DFT results

Task: estimate the PBEsol result for In3GaAl2As5P (Cm).
Answer: strong optical absorption onset E_onset at 10 μm⁻¹ 1.841 eV, reflectivity R(λ = 589 nm) 42.08 %, refractive index at 589 nm 4.421, imaginary part of the refractive index at 589 nm 1.069, refractive index at 193 nm 1.031 and imaginary part of the refractive index at 193 nm 2.455

Task: estimate the PBEsol result for K3Mg2F7 (I4/mmm).
Answer: strong optical absorption onset E_onset at 10 μm⁻¹ 8.060 eV, reflectivity R(λ = 589 nm) 3.438 %, refractive index at 589 nm 1.455, imaginary part of the refractive index at 589 nm 0.000, refractive index at 193 nm 1.580 and imaginary part of the refractive index at 193 nm 0.000

Task: estimate the TM result for AgTaO3 (C2/m).
Answer: strong optical absorption onset E_onset at 10 μm⁻¹ 3.222 eV, reflectivity R(λ = 589 nm) 19.29 %, refractive index at 589 nm 2.566, imaginary part of the refractive index at 589 nm 0.010, refractive index at 193 nm 2.057 and imaginary part of the refractive index at 193 nm 1.320

Q: What does HSE06 give for Cu2BiSbS2F4 (Amm2)?
A: The strong optical absorption onset E_onset at 10 μm⁻¹ is 3.528 eV, the reflectivity R(λ = 589 nm) is 17.45 %, the refractive index at 589 nm is 2.435, the imaginary part of the refractive index at 589 nm is 0.000, the refractive index at 193 nm is 2.270 and the imaginary part of the refractive index at 193 nm is 1.070.

Task: estimate the r2SCAN result for BaAgAsO4 (P-42c).
Answer: strong optical absorption onset E_onset at 10 μm⁻¹ 4.864 eV, reflectivity R(λ = 589 nm) 7.738 %, refractive index at 589 nm 1.771, imaginary part of the refractive index at 589 nm 0.000, refractive index at 193 nm 1.997 and imaginary part of the refractive index at 193 nm 0.494

Q: What does PBEsol0 give for CsK2TlCl4 (P2/m) (biaxial ε∥ = +1.5%, (010) plane)?
A: The strong optical absorption onset E_onset at 10 μm⁻¹ is 5.949 eV, the reflectivity R(λ = 589 nm) is 6.100 %, the refractive index at 589 nm is 1.656, the imaginary part of the refractive index at 589 nm is 0.000, the refractive index at 193 nm is 2.235 and the imaginary part of the refractive index at 193 nm is 0.389.

Task: estimate the HSE06 result for In2TiF6 (C2/m).
Answer: strong optical absorption onset E_onset at 10 μm⁻¹ 2.523 eV, reflectivity R(λ = 589 nm) 15.57 %, refractive index at 589 nm 2.304, imaginary part of the refractive index at 589 nm 0.007, refractive index at 193 nm 1.861 and imaginary part of the refractive index at 193 nm 1.327

Q: What does r2SCAN+rVV10 give for HgMoF6 (R-3m)?
A: The strong optical absorption onset E_onset at 10 μm⁻¹ is 0.734 eV, the reflectivity R(λ = 589 nm) is 3.303 %, the refractive index at 589 nm is 1.444, the imaginary part of the refractive index at 589 nm is 0.000, the refractive index at 193 nm is 1.113 and the imaginary part of the refractive index at 193 nm is 1.289.

Q: What does r2SCAN give for Ba2SrIn3Ge3H3 (R3)?
A: The strong optical absorption onset E_onset at 10 μm⁻¹ is 1.384 eV, the reflectivity R(λ = 589 nm) is 46.27 %, the refractive index at 589 nm is 4.676, the imaginary part of the refractive index at 589 nm is 1.610, the refractive index at 193 nm is 0.858 and the imaginary part of the refractive index at 193 nm is 1.803.

Task: estimate the HSE06 result for ordered AuTe0.25Se0.25S1.5 (P1).
Answer: strong optical absorption onset E_onset at 10 μm⁻¹ 2.168 eV, reflectivity R(λ = 589 nm) 33.99 %, refractive index at 589 nm 3.757, imaginary part of the refractive index at 589 nm 0.370, refractive index at 193 nm 2.078 and imaginary part of the refractive index at 193 nm 1.520

Task: estimate the AK13 result for MgIn2SiTeSe3 (Cm).
Answer: strong optical absorption onset E_onset at 10 μm⁻¹ 2.140 eV, reflectivity R(λ = 589 nm) 29.80 %, refractive index at 589 nm 3.335, imaginary part of the refractive index at 589 nm 0.458, refractive index at 193 nm 1.749 and imaginary part of the refractive index at 193 nm 2.037

Task: estimate the HSE06 result for Cd5HgSTe5 (Pmm2).
Answer: strong optical absorption onset E_onset at 10 μm⁻¹ 2.545 eV, reflectivity R(λ = 589 nm) 23.36 %, refractive index at 589 nm 2.838, imaginary part of the refractive index at 589 nm 0.285, refractive index at 193 nm 1.855 and imaginary part of the refractive index at 193 nm 1.774

Q: What does PBE0-1/3 give for NaBe2Zn2P3 (R-3m) (ordered R-3m structure with 100% unlike-atom pairs)?
A: The strong optical absorption onset E_onset at 10 μm⁻¹ is 3.522 eV, the reflectivity R(λ = 589 nm) is 23.23 %, the refractive index at 589 nm is 2.861, the imaginary part of the refractive index at 589 nm is 0.000, the refractive index at 193 nm is 3.418 and the imaginary part of the refractive index at 193 nm is 2.447.

Q: What does r2SCAN give for Mg2HgO3 (P2/m) (lattice parameters set to Mg2CdO3 values)?
A: The strong optical absorption onset E_onset at 10 μm⁻¹ is 2.730 eV, the reflectivity R(λ = 589 nm) is 17.23 %, the refractive index at 589 nm is 2.407, the imaginary part of the refractive index at 589 nm is 0.158, the refractive index at 193 nm is 1.771 and the imaginary part of the refractive index at 193 nm is 0.974.

Q: What does HSE06 give for ordered Mg0.25Cd0.75Se0.25Te0.75 (P3m1) (biaxial ε∥ = -2.4%, (0001) plane)?
A: The strong optical absorption onset E_onset at 10 μm⁻¹ is 3.292 eV, the reflectivity R(λ = 589 nm) is 20.01 %, the refractive index at 589 nm is 2.615, the imaginary part of the refractive index at 589 nm is 0.093, the refractive index at 193 nm is 2.105 and the imaginary part of the refractive index at 193 nm is 2.194.

Task: estimate the evGW@r2SCAN result for Cd3S2Se (P63mc) (2 GPa).
Answer: strong optical absorption onset E_onset at 10 μm⁻¹ 3.671 eV, reflectivity R(λ = 589 nm) 18.12 %, refractive index at 589 nm 2.482, imaginary part of the refractive index at 589 nm 0.011, refractive index at 193 nm 2.391 and imaginary part of the refractive index at 193 nm 1.290